According to r2SCAN-D4//ωB97X-D3(BJ), the product complex of the gas-phase reaction Si(CH3)2(N(CH3)2)2 + B(OH)(OSiH3)2 → Si(CH3)2(N(CH3)2)(OB(OSiH3)2) + HN(CH3)2 (singlet; second reactant: a molecular model of boron's hydroxyl; surface modeled: silica) (remark: not checked against measurements) has an enthalpy relative to the separated reactants at 298 K of -126.5 kJ/mol.

According to detailed balance with unit sticking on r2SCAN+rVV10//rev-vdW-DF2, AlCp adsorbed on Al/Ir-terminated IrAl(110) (remark: the same calculation in rev-vdW-DF2 missed its lab check on binding energies) has a log10 k_des(200 °C) in s⁻¹ of -24.4, a log10 k_des(300 °C) in s⁻¹ of -17.3 and a log10 k_des(400 °C) in s⁻¹ of -12.4.

At the HSE06 on r2SCAN+rVV10 geometries level, the polar o-phase of Hf₀.₅Zr₀.₅O₂ (Pca2₁) ((001) film at +1% biaxial strain, one quasi-random Hf16Zr16O64 cell, uniform polarization reversal through the tetragonal structure) shows a computed E_gap (at the transition state) of 6.0 eV.

According to rev-vdW-DF2 on r2SCAN+rVV10 geometries, one Hf atom on free-standing nanoporous graphene with a H-terminated one-ring pore (6 C atoms removed, 6 rim atoms each bonded to one H) (remark: the same calculation in r2SCAN+rVV10 missed its lab check; a lower state that displaces an atom of the sheet isn't counted) has an Eb at the lowest-energy site, relative to the free atom (positive = bound) of 2.19 eV and an energy relative to an adatom on the pristine sheet at its deepest site of -0.57 eV.

According to HSE06 (relaxed in HSE06), one N atom replacing one O atom in amorphous In-Ga-Zn oxide (In:Ga:Zn atomic ratio 5:1:6) (at an O site originally bonded to In at 2.03 Å, Zn at 2.05 Å, In at 2.09 Å, Zn at 2.44 Å, Fermi level at the conduction band minimum, against ½N2 and ½O2) (remark: a learned potential made the glass; not checked against measurements, and a related check on crystals missed; one site in one model) has a defect formation energy, q = +1 of 5.03 eV, a defect formation energy, q = 0 of 4.87 eV and a defect formation energy, q = -1 of 4.36 eV.

According to transition-state theory on optB88-vdW//r2SCAN+rVV10, the reaction N-H* + RuCp2 → N-Ru(C5H5)* + CpH (RuCp2 = bis(cyclopentadienyl)ruthenium) at a full inhibitor layer of acetylacetone (enol) (bound by Hacac + NH2* → C5H7O2* + NH3; 3.4 per nm²), less one molecule per cell, on amorphous Si3N4 with 4.3 NH2 and 4.3 NH per nm² (1.16 nm² cell, gas at 10 Pa) (remark: not checked against measurements; its edge-sharing tetrahedra may be unusually reactive; one patch of a glass that a learned potential made; the slab has a lower form; with estimated vibrations) has a log10 of the net rate per site in s⁻¹ at 150 °C, for this reaction in the absence of competing ones of -30.4, a log10 of the net rate per site in s⁻¹ at 250 °C, for this reaction in the absence of competing ones of -24.7 and a log10 of the net rate per site in s⁻¹ at 350 °C, for this reaction in the absence of competing ones of -20.8.

At the r2SCAN+rVV10 level, SF4 adsorbed on bare Mo(110) (coverage 0.89 per nm², intact) (remark: at best metastable, as a reacted form is lower in r2SCAN+rVV10) shows a shortest bond length between an F atom of the adsorbate and an Mo atom of the surface of 2.35 angstrom and a largest change in d(S–F) from the free to the adsorbed molecule of 0.121 angstrom.

According to CCSD(T)//ωB97X-D3(BJ), the gas-phase dissociative electron attachment e⁻ + InBr3 → InBr2⁻ + Br (remark: not checked against measurements) has a thermochemical threshold at 0 K of -0.22 eV.

At the HSE06 on r2SCAN geometries level, an O atom (bonded to 1 In, 1 Ga and 2 Zn; 2.80 Å from the defect) at an O vacancy (charge 0; the missing O was bonded to 1 In, 1 Ga and 2 Zn; nearest metals Zn at 1.7 Å, Ga at 1.8 Å, Zn at 2.3 Å, In at 2.4 Å and Zn at 2.9 Å) in melt-quenched amorphous InGaZnO₄ (quench rate 3 K/ps) (remark: such values missed their lab check; a learned potential made the glass) shows a C_Q (e²qQ/h) of ¹⁷O of -1.83 MHz.

At the r2SCAN-D4//PBE0-D3(BJ) level, the gas-phase reaction Sc(NiPr2)3 → ScH(NiPr2)2 + iPrN=CMe2 (remark: not checked against measurements; the saddle lies below the separated products) shows a HTS − H_reactants at 298 K, single step of 81.7 kJ/mol.

According to PBEsol ΔSCF on r2SCAN+rVV10 geometries, a C atom (in C6H16HfN2; bonded to 3 H and N; one of 2 alike) of the adsorbed product of the step O-H* + O-Hf(NEtMe)3* → (O)2Hf(NEtMe)2* + HNEtMe (earlier: Hf(NEtMe)4 binds at O-H and loses NEtMe as HNEtMe) on hydroxylated monoclinic HfO₂ (001) facet with 7.6 μ-OH groups per nm² (coverage 0.95 per nm²) (remark: not checked against measurements; the product may have lower forms) has a carbon 1s core-level shift (CLS) from the C site with 3 H and one N as nearest neighbours in an isolated Hf(NEtMe)4 molecule of -0.35 eV.

According to r2SCAN, interstitial Zn in MgO (Fm-3m) (charge +2) has a Zn–O interatomic distance (4 closest O neighbours) of 1.88 angstrom, a Zn–O bond-stretching stiffness for each of the 4 O atoms closest to Zn of 12.8 eV/Å², a Zn–Mg interatomic distance (4 closest Mg neighbours) of 2.26 angstrom and a Zn–Mg bond-stretching stiffness for each of the 4 Mg atoms closest to Zn of 8.8 eV/Å².

At the ωB97M-V//PBE0-D3(BJ) level, the gas-phase reaction NbF4(OEt) → NbF4 + OEt (remark: not checked against measurements) shows a bond dissociation enthalpy at 298 K of 371.8 kJ/mol, a reaction Gibbs energy, ΔrG, at T = 298 K and p = 1 bar of 320 kJ/mol, a reaction Gibbs energy, ΔrG, at T = 500 K and p = 1 bar of 281 kJ/mol and a reaction Gibbs energy, ΔrG, at T = 700 K and p = 1 bar of 242 kJ/mol.

According to transition-state theory on HSE06-D3(BJ)//r2SCAN+rVV10, the reaction O-Hf(NEtMe)3* + H2O → O-Hf(NEtMe)2(OH)* + HNEtMe (co-reactant's ligand exchange; following O-H* + Hf(NEtMe)4 → O-Hf(NEtMe)3* + HNEtMe; the grafted Hf is bonded to one O and one OH of the surface) on hydroxylated (0001) slab of hexagonal La₂O₃ bearing 10.0 OH per square nanometer of surface (1.20 nm² cell) (remark: r2SCAN+rVV10 missed its lab check on barriers; the barrier may be largely the molecule's release from another site) has a log10 of the reaction rate per free site in s⁻¹ from the gas at 1 Torr and 400 °C of 4.9, a common logarithm of the rate constant in s⁻¹ for the adsorbed reactant to cross the barrier at 100 °C of 7.9, a common logarithm of the rate constant in s⁻¹ for the adsorbed reactant to cross the barrier at 200 °C of 9.0, a common logarithm of the rate constant in s⁻¹ for the adsorbed reactant to cross the barrier at 300 °C of 9.6 and a common logarithm of the rate constant in s⁻¹ for the adsorbed reactant to cross the barrier at 400 °C of 10.1.

According to ωB97M-V//ωB97X-D3(BJ), loss of a neutral Mg atom from gaseous MgH⁺ to give H⁺ (remark: not checked against measurements) has a dissociation energy (T = 0 K) of 7.75 eV.

At the r2SCAN level, a Ga atom (bonded to 4 O; 3.39 Å from the defect) at interstitial H (charge -1; as H on metal; nearest metals Ga at 1.7 Å, Zn at 1.7 Å, Ga at 2.5 Å, Zn at 2.7 Å and Ga at 3.0 Å) in a-In–Ga–Zn–O with cation ratio In:Ga:Zn = 1:2:1 (remark: not checked against measurements; a learned potential made the glass; usually not the lowest form at this charge; includes a lasting rearrangement of the glass; without the cell's charged background, about 0.2 eV higher per unit of positive charge; with the core hole its sign may differ) shows a Ga 1s binding energy shift without final-state effects, relative to the Ga average in the defect-free film of 0.14 eV and a Ga 1s BE shift (initial state only, same atom, defective minus pristine) of 0.28 eV.